DFT results

| Crystal | Symmetry | System | Theory | Remark | Result |
|---|---|---|---|---|---|
| bare NiSi(010), in the setting Pnma, whose b is the shortest axis | - | C atom (bonded to H and 2 C; one of 4 alike) of intact adsorbed benzotriazole, coverage 0.89 per nm² | RPBE ΔSCF on r²SCAN+rVV10 geometries | not checked against measurements; the thin slab distorts; the surface is metastable, as it has a lower form | core-level C 1s binding-energy shift (relative to C bonded to H and 2 C in gaseous benzotriazole, 1.38 and 1.41 Å from its heavy neighbours, after adding the adsorbate-free surface's work function) -1.35 eV |
| bare W(110) | - | reaction Hf(NMe2)4 → C8H23HfN4* + H* (by C-H scission; Hf(NMe2)4 = tetrakis(dimethylamido)hafnium) at a full inhibitor layer of (diethylamino)trimethylsilane (bound by SiMe3(NEt2) → SiC7H18N* + ½ H2; 2.0 per nm²), less one molecule per cell,, 1.48 nm² cell | r²SCAN+rVV10 | an unconfirmed saddle | d_TS(C–H), reacting atoms 1.47 Å; d_TS(H–W), reacting atoms 1.83 Å; d_TS(C–W), reacting atoms 2.39 Å |
| monoclinic zirconium(IV) oxide | P21/c | point defect Cu_Zr, charge +1, spin 1, about C1 symmetry, nucleus: Cu with 4 O at 1.80 to 1.84 Å, part of the defect, 1.84 Å from the atom with the most spin | hybrid DFT (HSE06) | not checked against measurements; a lower, rearranged state exists | nuclear quadrupole coupling constant e²qQ/h of ⁶³Cu 96.9 MHz; EFG asymmetry parameter η 0.21 |
| amorphous In-Ga-Zn-O (In:Ga:Zn = 10:1:1) | - | O atom (bonded to 3 In and 1 Ga; 3.83 Å from the defect) at interstitial H (charge -1; as H on metal; nearest metals In at 1.8 Å, In at 2.0 Å, Ga at 3.2 Å, In at 3.3 Å and Zn at 3.5 Å) | DFT (r2SCAN) | not checked against measurements; a learned potential made the glass; usually not the lowest form at this charge; without the cell's charged background, about 0.2 eV higher per unit of positive charge; with the core hole its sign may differ | initial-state O 1s core-level binding energy shift relative to the O average in the defect-free film 0.44 eV; initial-state contribution to the O 1s binding energy shift, referenced to the same atom with no defect present 0.08 eV |